DFT results

Within LAK on r2SCAN geometries, a Zn atom (bonded to 4 O; 2.77 Å from the defect) at an O vacancy holding one H (charge +1; as H on metal; the missing O was bonded to 2 In and 2 Zn; nearest metals Zn at 1.8 Å, Zn at 2.3 Å, In at 2.5 Å, In at 2.6 Å and Zn at 2.8 Å) in amorphous ternary oxide containing indium and zinc in a mole ratio of 1 to 3 (remark: such values missed their lab check; a learned potential made the glass; the sign means little, as η is near 1) is found to have a ⁶⁷Zn C_Q of -22.4 MHz.
the elementary step MoO(OH)F2* + H* → MoOF2* + H2O* on Mo(110) was studied in harmonic transition-state theory on optB88-vdW//rev-vdW-DF2 (remark: the same calculation in rev-vdW-DF2 missed its lab check on barriers; the saddle is only one stage's, and another may be higher; DFT didn't follow the whole path), where its log10 of the forward rate coefficient in s⁻¹ per surface site at 200 °C, for unit coverages of the reactants equals -4.2, its log10 of the forward rate coefficient in s⁻¹ per surface site at 300 °C, for unit coverages of the reactants equals -1.0, its log10 of the forward rate coefficient in s⁻¹ per surface site at 400 °C, for unit coverages of the reactants equals 1.3 and its 300 °C reverse rate constant per site at unit coverages, log10(k/s⁻¹) equals 8.3.